Simulation summary

- formation of neutral [La(C4H3O6)(H2O)6] plus H2O and H⁺ from the [La(C4H4O6)(H2O)7]⁺ cation in water, ligand, in any protonation state: L-tartrate: PBE0-D3(BJ)/SMD//B3LYP-D4 with 12 explicit outer waters (remark: the same calculation in ωB97M-V/SMD missed its lab check; the method's mean absolute error on like measurements is 2.2 log units) pKa at 25 °C 4.8
- proton dissociation step [Zn(C2H3N3)2(H2O)4]^2+ <=> [Zn(C2H2N3)(C2H3N3)(H2O)4]^+ + H^+ in water, ligand, in any protonation state: 1,2,4-triazole: PBE0-D3(BJ)/SMD//B3LYP-D4 with no outer waters and a literature proton hydration energy (remark: the same calculation in ωB97M-V/SMD missed its lab check; the method's mean absolute error on like measurements is 4.1 log units) pKa at 25 °C 6.8
- the aqueous equilibrium [Fe(H3SiO4)(H2O)5]⁺ ⇌ [Fe(H3SiO4)(OH)(H2O)4] + H⁺, ligand, in any protonation state: silicate: ωB97M-V/C-PCM//B3LYP-D4 with no outer waters and a literature proton hydration energy (remark: the same calculation in ωB97M-V/SMD missed its lab check) pKa at 25 °C 10.3
- loss of H⁺ from [Cr(C2H6O7P2)(H2O)4]⁺ to give [Cr(C2H5O7P2)(H2O)4] in water, ligand, in any protonation state: 1-hydroxyethane-1,1-diphosphonate: ωB97M-V/SMD//B3LYP-D4 with no outer waters and a literature proton hydration energy (remark: this method missed its lab check; the method's mean absolute error on like measurements is 4.1 log units) pKa at 25 °C -1.1, standard Gibbs energy of reaction at 25 °C -6.0 kJ/mol
- acid–base equilibrium [In(C3H4N2)2(H2O)4]³⁺ ⇌ H⁺ + [In(C3H4N2)2(OH)(H2O)3]²⁺ in aqueous medium, ligand, in any protonation state: pyrazole: ωB97M-V/C-PCM//B3LYP-D4 with no outer waters and a literature proton hydration energy (remark: the same calculation in ωB97M-V/SMD missed its lab check) pKa at 25 °C -6.6
- acid dissociation [CeCl2(H2O)6]²⁺ ⇌ [CeCl2(OH)(H2O)4]⁺ + H2O + H⁺ in water: ωB97M-V/SMD//B3LYP-D4 with 12 explicit outer waters (remark: this method missed its lab check; the method's mean absolute error on like measurements is 1.6 log units) pKa at 25 °C 0.1, standard Gibbs energy of reaction at 25 °C 0.9 kJ/mol
- aqueous-phase deprotonation step [Ba(C4H4O6)(H2O)6] → [Ba(C4H4O6)(OH)(H2O)5]⁻ + H⁺, ligand, in any protonation state: L-tartrate: ωB97M-V/SMD//B3LYP-D4 with no outer waters and a literature proton hydration energy (remark: this method missed its lab check; the method's mean absolute error on like measurements is 4.1 log units) pKa at 25 °C 16.3, standard Gibbs energy of reaction at 25 °C 93.3 kJ/mol
- acid dissociation [Pb(C2H7NO)(H2O)3]²⁺ ⇌ [Pb(C2H7NO)(OH)(H2O)]⁺ + H2O + H⁺ in water, ligand, in any protonation state: ethanolamine: ωB97M-V/SMD//B3LYP-D4 with 12 explicit outer waters (remark: this method missed its lab check; the method's mean absolute error on like measurements is 1.6 log units; a structure keeps a stray imaginary mode) pKa at 25 °C 7.0, standard Gibbs energy of reaction at 25 °C 39.8 kJ/mol